crystal, case, method, remark, result
Pt(111) (clean surface), "surface Pt atom (bonded to 9 Pt, and to Cl of the adsorbate; level with the adsorbate-free surface's top heavy atom; one of 4 alike) beside the adsorbed product of the step SiH2Cl2 → SiH2Cl* + Cl*, adsorbed at an areal density of 0.94/nm²", PBEsol ΔSCF on r2SCAN+rVV10 geometries, "its lab check passed, but had no case like this; the program warned about the relaxation's electronic state; the product may have lower forms", "binding energy of the Pt 4f7/2 photoemission line (zero at the Fermi level, calibrated using one measured line) 70.95 eV; XPS chemical shift of Pt 4f7/2 from the substrate component -0.11 eV"
bare Rh(111), "Pt atom (in C8H13Pt; bonded to 7 C) of the adsorbed product of the step Pt(MeCp)Me3 → Pt(MeCp)Me2* + Me*, coverage 1.01 per nm²", PBEsol ΔSCF on r2SCAN+rVV10 geometries, "its lab check passed, but had no case like this; its calibration, in a metal, may not carry over; the product may have lower forms; a charge-transfer final state, so the main line may lie higher; about the mean of a spin-split line; less sure for a transition metal in a compound", "binding energy of the Pt 4f7/2 photoemission line (zero at the Fermi level, calibrated using one measured line) 71.40 eV"
β-Si3N4 (0001) surface without adsorbates, "Pt atom (in C8H12Pt; bonded to 3 C, and to N of the surface) of reacted Pt(MeCp)Me3 (split into C9H15Pt (on N and Si) and H (on N)), adsorbed at an areal density of 0.67/nm²", r2SCAN ΔSCF on r2SCAN+rVV10 geometries, "its lab check passed, but had no case like this; the surface is metastable, as it has a lower form; its calibration, in a metal, may not carry over; other products may be lower; less sure for a transition metal in a compound", "Pt 4f7/2 core-level binding energy (CLBE, from the surface's pre-adsorption vacuum level, aligned to one measured peak) 78.92 eV"